{"formula": "GdNbO4", "sg": "I4_1/amd", "xc": "DFT (r2SCAN)", "formation energy per atom [eV/atom]": -3.4}
{"formula": "Mg3ZnO4", "sg": "Pm", "xc": "SevenNet-0 (machine-learned potential)", "formation energy per atom [eV/atom]": -2.4}
{"formula": "InGa3Al2P6", "sg": "Pmm2", "xc": "MACE-MPA-0+D3(BJ) (machine-learned potential)", "formation energy per atom [eV/atom]": -0.4}
{"formula": "Zr2TiPt9", "sg": "P-3m1", "xc": "MACE-MPA-0 (machine-learned potential)", "formation energy per atom [eV/atom]": -1.0}
{"formula": "TiNbSe", "sg": "P4/nmm", "xc": "r2SCAN+rVV10", "formation energy per atom [eV/atom]": -0.9}
{"formula": "Ta2Nb2Cr3", "sg": "P3m1", "xc": "DFT-LDA", "remark": "doubtful: it includes the strain energy of another functional's geometry", "formation energy per atom [eV/atom]": 0.0}
{"formula": "Ta5WMo4", "sg": "P4/mmm", "xc": "DFT-LDA", "remark": "doubtful: it includes the strain energy of another functional's geometry", "formation energy per atom [eV/atom]": -0.2}
{"formula": "Fe13In3", "sg": "Amm2", "xc": "BEEF-vdW", "remark": "doubtful: it includes the strain energy of another functional's geometry", "formation energy per atom [eV/atom]": 0.1}
{"formula": "Mg2Pd8Zn", "sg": "P4/mmm", "xc": "hybrid DFT (HSE06)", "formation energy per atom [eV/atom]": -0.5}
{"formula": "Fr2RbNbTe4", "sg": "I-42m", "xc": "DFT (PBEsol)", "formation energy per atom [eV/atom]": -0.7}
{"formula": "TaCo2NiSi5", "sg": "P3m1", "xc": "BLYP", "remark": "doubtful: it includes the strain energy of another functional's geometry", "formation energy per atom [eV/atom]": -0.2}
{"formula": "SrAu6Ge", "sg": "R-3m", "xc": "DFT-LDA", "remark": "doubtful: it includes the strain energy of another functional's geometry", "formation energy per atom [eV/atom]": -0.1}